{"compound": "YLuS3(1 1 0) surface", "space_group": "Cmcm", "system": "14.3 Å film", "method": "r2SCAN+rVV10", "electron affinity [eV]": 4.5}
{"compound": "SnGeSe4", "system": "sheet", "method": "WC", "electron affinity [eV]": 5.5}
{"compound": "potassium antimony hexafluoride(0 0 1) surface", "space_group": "Fm-3m", "system": "4.5 Å film", "method": "HSE06@PBE", "electron affinity [eV]": 3.3}
{"compound": "La2GeI2", "system": "nanosheet", "method": "vdW-DF3-opt1", "electron affinity [eV]": 4.6}
{"compound": "Y2S2Se", "space_group": "Immm", "system": "(010) surface, 10.7 Å film", "method": "DFT (LDA)", "electron affinity [eV]": 4.2}
{"compound": "Ba2Ta2O7(1 1 0) surface", "space_group": "C2/m", "system": "6.2 Å film", "method": "DFT (LDA)", "electron affinity [eV]": 2.6}
{"compound": "Bi4S3Se3(0 1 0) surface", "space_group": "Pmc2_1", "system": "11.5 Å film", "method": "DFT-PBEsol", "electron affinity [eV]": 4.2}
{"compound": "lead metastannate(1 0 0) surface", "space_group": "C2/m", "system": "12.6 Å film", "method": "DFT-r2SCAN", "electron affinity [eV]": 4.3}
{"compound": "Tl4InI5(0 1 0) surface", "space_group": "Immm", "system": "10.3 Å film", "method": "DFT-PBEsol", "electron affinity [eV]": 3.1}
{"compound": "Al2GaP2As(0 1 0) surface", "space_group": "Imm2", "system": "3.9 Å film", "method": "DFT-r2SCAN", "electron affinity [eV]": 3.6}
{"compound": "GeSiO4(0 1 0) surface", "space_group": "Pc", "system": "21.2 Å film", "method": "LAK", "electron affinity [eV]": 4.9}
{"compound": "CaInO2Cl", "space_group": "C2/m", "system": "(100) surface, 5.4 Å film", "method": "DFT-PBEsol", "electron affinity [eV]": 5.0}
{"compound": "InAl2P2As(1 0 0) surface", "space_group": "I-4m2", "system": "6.0 Å film", "method": "HISS", "electron affinity [eV]": 4.8}
{"compound": "Rb2MgZn2Se4", "space_group": "C2/m", "system": "(010) surface, 4.0 Å film", "method": "DFT-HSE06", "electron affinity [eV]": 2.4}
{"compound": "GaB3N3P(11-20) surface", "space_group": "P3m1", "system": "7.2 Å film", "method": "DFT-PBEsol", "electron affinity [eV]": 3.9}
{"compound": "Ca2WO5(0 0 1) surface", "space_group": "C2", "system": "21.5 Å film", "method": "DFT (LDA)", "electron affinity [eV]": 2.1}
{"compound": "RaAs2O6(10-11) surface", "space_group": "P-31m", "system": "13.9 Å film", "method": "DFT-PBEsol", "electron affinity [eV]": 3.6}
{"compound": "CsNaPtAs2(1 0 0) surface", "space_group": "Cmcm", "system": "10.2 Å film", "method": "r2SCAN+D3(BJ)", "electron affinity [eV]": 1.6}
{"compound": "BaIrGaO6(11-20) surface", "space_group": "P312", "system": "10.4 Å film", "method": "DFT (LDA)", "electron affinity [eV]": 5.7}
{"compound": "BiSeBr", "system": "sheet", "method": "DFT-r2SCAN", "remark": "doubtful", "electron affinity [eV]": 4.5}
{"compound": "SnGe3(1 1 0) surface", "space_group": "Pmm2", "system": "10.6 Å film, hydrogen-capped", "method": "DFT-HSE06", "electron affinity [eV]": 3.4}
{"compound": "CdZn4S4Se(1 0 0) surface", "space_group": "I-4m2", "system": "7.8 Å film", "method": "DFT-HSE06", "electron affinity [eV]": 3.5}
{"compound": "SnGe8C(11-20) surface", "space_group": "R3m", "system": "7.9 Å film", "method": "DFT-HSE06", "electron affinity [eV]": 4.5}
{"compound": "W2SnS5Te", "space_group": "Cm", "system": "sheet, 2 layers", "method": "HISS", "remark": "doubtful", "electron affinity [eV]": 5.6}